Calculated properties

Within r2SCAN, tetragonal intermetallic Hf5In2Al (#139) is found to have a resistivity times mean free path along worst axis of 31.1 ×10⁻¹⁶ Ω m².
tetragonal Ba2Pt4Ga3Ge (barium platinum gallium germanide) (#115) was studied in r2SCAN, where its resistivity times mean free path along worst axis equals 57.6 ×10⁻¹⁶ Ω m².
Sr8Ga2Ge (C2/m) was studied in r2SCAN, where its resistivity times mean free path along worst axis equals 86.1 ×10⁻¹⁶ Ω m² and its spin polarisation of current equals 81 %.
NiIr6Ga5 (Immm) was studied in r2SCAN, where its resistivity times mean free path along worst axis equals 31.8 ×10⁻¹⁶ Ω m² and its spin polarisation of current equals 64 %.